Calculated properties

Mn2HfWO8 [Cmmm, No. 65] | r2SCAN (remark: not the ground state) | formation energy -2.54 eV atom⁻¹
Ga2Te5 [Cmc21, No. 36], atomically thin sheet, N = 2 layers | HISS (remark: doubtful) | E_vac − E_CBM 3.82 eV
CaY2Ru [P4/mmm, No. 123] | PBEsol | lowest q = 0 optical phonon frequency ν_opt (minus sign if imaginary) 71.17 cm⁻¹
Sc5ZrIn4(110) surface [P4/mmm, No. 123], slab thickness = 9.3 Å | r2SCAN | calculated VBM–CBM gap 0.00 eV
MgNb2S4 [Pnnm], neutral H interstitial, 28-atom cell, from the pure elements | HSE06 (remark: doubtful: it includes the strain energy of another functional's geometry) | defect formation enthalpy ΔH_f 1.29 eV
ZrCoNiSn [F-43m, No. 216] | optB88-vdW | electronic DOS in a window of about ±0.4 eV centered on the Fermi energy 0.918 states/eV per atom
Y3Si2 [P4/mbm, No. 127], neutral He interstitial, 30-atom host supercell | LDA | electronic DOS in a window of about ±0.4 eV centered on the Fermi energy 0.851 states/eV per atom
YPt2Al3 [P-3m1, No. 164], neutral Pt vacancy defect, 54-atom host supercell | PBEsol (remark: doubtful) | electronic DOS in a window of about ±0.4 eV centered on the Fermi energy 0.388 states/eV per atom
TaW3Mo2N6 [P3m1, No. 156] | HSE12 | electronic DOS in a window of about ±0.4 eV centered on the Fermi energy 0.492 states/eV per atom
Ta3W [P4/mmm, No. 123] | r2SCAN | atomic volume 17.4 A^3/atom
HgZn5S5Se [P3m1, No. 156], S-site Te (site 5 of 5), 1 out of 20 | B1WC | calculated maximum bandgap in the neighbourhood of the Fermi energy 1.955 eV | calculated energy separation between the highest filled and lowest empty states 1.955 eV
BaIrGa2(11-20) surface [R-3m, No. 166], slab thickness = 6.4 Å | PET-OMat-S (machine-learned potential) | surface energy 0.80 J/m2
Hf2NiGe2 [C2/m, No. 12] | LDA | electronic DOS in a window of about ±0.2 eV centered on the Fermi energy 0.507 states/eV per atom
Na3TaS4 [I-42m], (100) surface, 6.2 Å film | HISS (remark: doubtful: it includes the strain energy of another functional's geometry) | surface energy 0.21 J/m2
Sb3Se4 [R-3m], Br substituting for Se (3-fold site), 1 in 16 | r2SCAN+D3(BJ) | unit cell dimension a 4.236 Å | c lattice constant 37.12 Å | mean dopant-site bond length (CN = 3) 3.081 Å | volume change per atom 1.351 %
MgZn3Ge2O8 [R-3m, No. 166] | evGW0@r2SCAN | calculated VBM–CBM gap 4.35 eV